Computed values

r2SCAN meta-GGA gives Zn3Ag2Pt (Cmmm) a real part of the dielectric function at 633 nm of -16 and an optical dielectric constant (imaginary part, 633 nm) of 4.3. r2SCAN meta-GGA predicts that Au4Ag3La2 (Fmmm) has a real part of the dielectric function at 633 nm of -6.8 and an optical dielectric constant (imaginary part, 633 nm) of 13. r2SCAN meta-GGA predicts that GaZn5Rh2 (Pbam) has a real part of the dielectric function at 633 nm of -5.3 and an optical dielectric constant (imaginary part, 633 nm) of 8.3. r2SCAN meta-GGA gives AgCu2Pd2Y (Imm2) a real part of the dielectric function at 633 nm of -5.3 and an optical dielectric constant (imaginary part, 633 nm) of 22. r2SCAN meta-GGA predicts that CaNi4Zn8 (I4/mmm) has a real part of the dielectric function at 633 nm of -2.7 and an optical dielectric constant (imaginary part, 633 nm) of 16. r2SCAN meta-GGA gives La2CuZn4Ga3 (P-4m2) a real part of the dielectric function at 633 nm of 0.58 and an optical dielectric constant (imaginary part, 633 nm) of 19. r2SCAN meta-GGA gives Ru2VY (P4/mmm) a real part of the dielectric function at 633 nm of 6.1 and an optical dielectric constant (imaginary part, 633 nm) of 36. r2SCAN meta-GGA predicts that Mg3Pd2AuIn3 (P-62m) has a real part of the dielectric function at 633 nm of -14 and an optical dielectric constant (imaginary part, 633 nm) of 22. r2SCAN meta-GGA gives Li3Pd4Ge (I4/mmm) a real part of the dielectric function at 633 nm of -6.4 and an optical dielectric constant (imaginary part, 633 nm) of 16. r2SCAN meta-GGA predicts that ordered Hf0.5Ti0.5Fe (P4/mmm) has a real part of the dielectric function at 633 nm of 21 and an optical dielectric constant (imaginary part, 633 nm) of 33. r2SCAN meta-GGA predicts that TiCuAg (P4/nmm) has a real part of the dielectric function at 633 nm of -13 and an optical dielectric constant (imaginary part, 633 nm) of 28. r2SCAN meta-GGA predicts that Ga3CuSm (I4mm) has a real part of the dielectric function at 633 nm of 4.8 and an optical dielectric constant (imaginary part, 633 nm) of 32. r²SCAN+rVV10 predicts that NiPo2 (P-3m1) has a real part of the dielectric function at 633 nm of -16 and an optical dielectric constant (imaginary part, 633 nm) of 21. r2SCAN meta-GGA gives SnSc4C2Te (P-6m2) a real part of the dielectric function at 633 nm of 1.3 and an optical dielectric constant (imaginary part, 633 nm) of 15. r2SCAN meta-GGA predicts that MgPdAl3 (Pnma) has a real part of the dielectric function at 633 nm of -13 and an optical dielectric constant (imaginary part, 633 nm) of 30. r2SCAN meta-GGA predicts that ordered Pd3Sn0.75Si0.25 (P4/mmm) has a real part of the dielectric function at 633 nm of -9.9 and an optical dielectric constant (imaginary part, 633 nm) of 37. r2SCAN meta-GGA gives InAu2AgMg2Y3 (Amm2) a real part of the dielectric function at 633 nm of -5.6 and an optical dielectric constant (imaginary part, 633 nm) of 20. r2SCAN meta-GGA gives Fe4NbTi (F-43m) a real part of the dielectric function at 633 nm of -1.4 and an optical dielectric constant (imaginary part, 633 nm) of 31. r2SCAN meta-GGA predicts that CaPd4In6 (I-42m) has a real part of the dielectric function at 633 nm of 0.98 and an optical dielectric constant (imaginary part, 633 nm) of 20. r²SCAN+rVV10 gives Pt2Te2Se (R-3m) a real part of the dielectric function at 633 nm of -9.2 and an optical dielectric constant (imaginary part, 633 nm) of 24. r2SCAN meta-GGA gives ZnPt2RhMg2Y3 (Amm2) a real part of the dielectric function at 633 nm of -7.4 and an optical dielectric constant (imaginary part, 633 nm) of 13. r2SCAN meta-GGA gives Zr2CSb (R-3m) a real part of the dielectric function at 633 nm of 2.5 and an optical dielectric constant (imaginary part, 633 nm) of 17. r2SCAN meta-GGA gives HfZr4Ru (C2/m) a real part of the dielectric function at 633 nm of 0.49 and an optical dielectric constant (imaginary part, 633 nm) of 26. r2SCAN meta-GGA gives ReAcPO (P4/nmm) a real part of the dielectric function at 633 nm of 8.2 and an optical dielectric constant (imaginary part, 633 nm) of 3.9.